Computed values

Q: What does PBEsol+DMFT give for Fe8Pt6CoPd (P-1)?
A: The largest lasting moment of a d shell in the paramagnet is 2.709 μB and the largest instantaneous moment of a d shell is 2.894 μB.

Q: What does MACE-MPA-0 (machine-learned potential) give for Sn4AgAuPd2 (P-3m1, trigonal) (on the lattice of Pd2AuCuSn4)?
A: The elastic constant C44 is 33.84 GPa and the Poisson's ratio (Hill average) is 0.408.

Q: What does MGGAC give for Ag2CaCl4 (C2/m)?
A: The mean electron mass is 0.50 electron masses.

Q: What does HSE06+D3(BJ) give for C7H10O5 (P1) (at 3 GPa)?
A: The calculated band gap is 6.43 eV.

Q: What does r2SCAN give for Zn4Pd3CuBa2 (C222, orthorhombic) (-1% uniaxial strain along [100])?
A: The lattice constant a is 6.535 Å, the lattice constant b is 10.17 Å, the lattice constant c is 6.266 Å, the density is 7.330 g/cm³, the mean distance to the nearest neighbour is 2.704 Å and the shortest distance from Pd to its first shell of neighbours is 2.542 Å.

Q: What does HSE06 give for Ta3Ag (Pm-3n)?
A: The bulk modulus is 192 GPa.

Task: estimate the r2SCAN result for KRbH2S2O6 (P1, triclinic) (+3% uniaxial strain along [001], other dimensions held).
Answer: calculated band gap 5.30 eV

Q: What does BEEF-vdW give for CrAu5 (C2/m) (remark: doubtful: it includes the strain energy of another functional's geometry)?
A: The energy of formation is 0.09 eV per atom.

Task: estimate the WC result for NbAlCa2O6 (Fm-3m, cubic).
Answer: hole mass (harmonic mean over directions) 1.124 m_e

Task: estimate the r2SCAN result for Co6Mg3Al2Si (Immm).
Answer: density of states within about 0.4 eV of the Fermi level 0.417 states/eV per atom

Task: estimate the TM result for Mn2LaSi2N (Cmmm, orthorhombic) (-0.5% uniaxial strain along [100]).
Answer: density of states within about 0.4 eV of the Fermi level 0.587 states/eV per atom and largest spin moment on one atom 2.137 μB

Q: What does PET-MAD-S 1.6 (machine-learned potential) give for SnCdPb2Te4 (R3m, rhombohedral)?
A: The energy of formation is -0.43 eV per atom.

Task: estimate the MACE-MPA-0 (machine-learned potential) result for Al5IrCo4 (P4/mmm, tetragonal).
Answer: bulk modulus 200 GPa

Q: What does PBEsol give for VTa2 (I4/mmm, tetragonal)?
A: The density of states within about 0.2 eV of the Fermi level is 1.499 states/eV per atom, the mean Fermi velocity is 4.077 10⁵ m/s, the shear modulus (Hill average) is 56.12 GPa, the Young's modulus (Hill average) is 154.1 GPa, the elastic constant C11 is 293.1 GPa and the elastic constant C12 is 146.1 GPa.

Task: estimate the LDA result for CrGeO3 (Pmma, orthorhombic) (no spin).
Answer: volume 9.8 Å³ per atom

Task: estimate the r2SCAN result for tetragonal SrHfO3 (I4/mcm) (-0.75% uniaxial strain along [110]).
Answer: volume 13.5 Å³ per atom